Formula & Symmetry & Case & Functional & Remark & Result \\
\hline
ordered Nb0.5Ta0.5C & #123 & (110) surface, 8.9 Å thick & GGA-PBEsol & - & mean distance to the nearest neighbour 2.127 Å; distance between the film's outermost nuclei 6.756 Å; shortest distance between two atoms 2.039 Å \\
Sb2Te3 (diantimony tritelluride) & #166 & free-standing 2D crystal, 2-layer-thick film & PBE+D3(BJ) & - & mean distance to the nearest neighbour 3.027 Å; height between the outermost atoms 17.42 Å; mean spacing of the layers 10.03 Å \\
3R-moly disulfide & - & free-standing 2D crystal, 2-layer-thick film & r2SCAN+D3(BJ) & - & mean distance to the nearest neighbour 2.401 Å; height between the outermost atoms 9.282 Å; mean spacing of the layers 6.173 Å \\
MnP-type VAs & Pnma & (001) surface, 9.4 Å film & GGA-PBE & - & mean distance to the nearest neighbour 2.450 Å; distance between the film's outermost nuclei 8.816 Å; shortest distance between two atoms 2.409 Å \\
fcc zirconium & - & (001) surface, 6.7 Å thick & r²SCAN & - & mean distance to the nearest neighbour 3.092 Å; distance between the film's outermost nuclei 4.205 Å; shortest distance between two atoms 3.092 Å \\
NiCoFe2 & #47 & (110) surface, 6.2 Å thick & GGA-PBE & - & mean distance to the nearest neighbour 2.415 Å; distance between the film's outermost nuclei 4.213 Å; shortest distance between two atoms 2.357 Å \\
AlInPAs & #160 & (11-20) surface, 8.1 Å thick & GGA-PBEsol & - & mean distance to the nearest neighbour 2.430 Å; distance between the film's outermost nuclei 7.090 Å; shortest distance between two atoms 2.352 Å \\
GeSc2Se2Te2 & #44 & (100) surface, 11.2 Å thick & GGA-PBEsol & - & mean distance to the nearest neighbour 2.622 Å; distance between the film's outermost nuclei 9.566 Å; shortest distance between two atoms 2.525 Å \\
Al9Nb2Ti & #12 & (100) surface, 13.6 Å thick & LDA & - & mean distance to the nearest neighbour 2.655 Å; distance between the film's outermost nuclei 11.72 Å; shortest distance between two atoms 2.592 Å \\
InGaZnO4 (indium gallium zinc oxide) & #160 & (11-20) surface, 6.6 Å thick & GGA-PBEsol & - & mean distance to the nearest neighbour 1.936 Å; distance between the film's outermost nuclei 5.240 Å; shortest distance between two atoms 1.851 Å \\
Co2AgCu & P4mm & (110) surface, 5.7 Å film & GGA-PBE & - & mean distance to the nearest neighbour 2.459 Å; distance between the film's outermost nuclei 4.223 Å; shortest distance between two atoms 2.282 Å \\
GaFeCl6 & #146 & free-standing 2D crystal, number of layers: 1 & rev-vdW-DF2 & doubtful: the cells may be in different spin or electronic states, so their differences needn't come from the stated change & mean distance to the nearest neighbour 2.381 Å; height between the outermost atoms 2.737 Å; lattice constant a 6.061 Å \\
SnPbSSe & #160 & (11-20) surface, 8.5 Å thick & GGA-PBE & - & mean distance to the nearest neighbour 2.717 Å; distance between the film's outermost nuclei 6.649 Å; shortest distance between two atoms 2.638 Å \\
GaN (gallium mononitride) & - & (10-10) surface, 5.6 Å thick & GGA-PBE & - & mean distance to the nearest neighbour 1.861 Å; distance between the film's outermost nuclei 3.692 Å; shortest distance between two atoms 1.835 Å \\
TiGeO4 & #65 & (010) surface, 12.9 Å thick & GGA-PBEsol & - & mean distance to the nearest neighbour 1.863 Å; distance between the film's outermost nuclei 12.35 Å; shortest distance between two atoms 1.800 Å \\
Cd3SSeTe & #156 & (11-20) surface, 6.5 Å thick & GGA-PBEsol & - & mean distance to the nearest neighbour 2.563 Å; distance between the film's outermost nuclei 5.071 Å; shortest distance between two atoms 2.454 Å \\